[r2SCAN+rVV10//rev-vdW-DF2] Ir(100) surface with an ethylcyclopentadienyl adlayer, in-plane cell area 1.86 nm² (remark: not checked against measurements; a forced packing, past saturation): adsorbate formation energy averaged over the layer, 3.2 nm⁻², with chemical potentials set by CH₄(g) and H₂(g) = 5.34 eV, adsorbate formation energy averaged over the layer, 3.8 nm⁻², with chemical potentials set by CH₄(g) and H₂(g) = 5.87 eV
[rev-vdW-DF2] adlayer of MeCp on Al-terminated D023-ZrAl3(110), in-plane cell area 2.45 nm² (remark: not checked against measurements): adsorbate formation energy averaged over the layer, 2.9 nm⁻², with chemical potentials set by CH₄(g) and H₂(g) = 5.50 eV, adsorbate formation energy averaged over the layer, 4.1 nm⁻², with chemical potentials set by CH₄(g) and H₂(g) = 5.77 eV, adsorbate formation energy averaged over the layer, 4.5 nm⁻², with chemical potentials set by CH₄(g) and H₂(g) = 6.01 eV
[optB88-vdW//rev-vdW-DF2] cyclopentadienyl adlayer on Al-terminated NiAl(100), in-plane cell area 1.0 nm² (remark: not checked against measurements): adsorbate formation energy averaged over the layer, 1.0 nm⁻², with chemical potentials set by CH₄(g) and H₂(g) = 3.65 eV, adsorbate formation energy averaged over the layer, 2.0 nm⁻², with chemical potentials set by CH₄(g) and H₂(g) = 3.70 eV, adsorbate formation energy averaged over the layer, 3.0 nm⁻², with chemical potentials set by CH₄(g) and H₂(g) = 3.74 eV, adsorbate formation energy averaged over the layer, 4.0 nm⁻², with chemical potentials set by CH₄(g) and H₂(g) = 4.40 eV
[r2SCAN+rVV10//rev-vdW-DF2] adsorbed layer of N atoms on Al-terminated Ni₂Al₃(10-11), in-plane cell area 1.21 nm² (remark: not checked against measurements; the surface itself rearranges): mean energy of formation per adsorbate from N₂(g) at 10.8 per nm² = -1.58 eV
[RPBE//rev-vdW-DF2] an adlayer of C2H5 on Al/Cu-terminated η2-CuAl(001) (axes b < c < a), 1.23 nm² cell (remark: not checked against measurements; the surface itself rearranges; a forced packing, past saturation): adsorbate formation energy averaged over the layer, 8.9 nm⁻², with chemical potentials set by CH₄(g) and H₂(g) = 2.49 eV
[RPBE//rev-vdW-DF2] adsorbed layer of F atoms on Al/Ru-terminated RuAl(110), in-plane cell area 1.01 nm² (remark: not checked against measurements; at best metastable in rev-vdW-DF2): mean energy of formation per adsorbate from F₂(g) at 11.8 per nm² = -3.08 eV
[rev-vdW-DF2] layer of Al adatoms on the (100) surface of Rh, in-plane cell area 1.16 nm² (remark: not checked against measurements): mean energy of formation per adsorbate from Al(s) at 12.0 per nm² = -1.51 eV, mean energy of formation per adsorbate from Al(s) at 13.8 per nm² = -1.39 eV
[r2SCAN+rVV10//rev-vdW-DF2] C/θ-CuAl₂(101) (Al/Cu-terminated), atomic adlayer, in-plane cell area 1.41 nm² (remark: not checked against measurements; the surface itself rearranges; lies above a mixture of thinner and denser layers in rev-vdW-DF2): adsorbate formation energy averaged over the layer, 2.1 nm⁻², with chemical potentials set by CH₄(g) and H₂(g) = 2.24 eV, adsorbate formation energy averaged over the layer, 4.3 nm⁻², with chemical potentials set by CH₄(g) and H₂(g) = 2.19 eV, adsorbate formation energy averaged over the layer, 6.4 nm⁻², with chemical potentials set by CH₄(g) and H₂(g) = 2.19 eV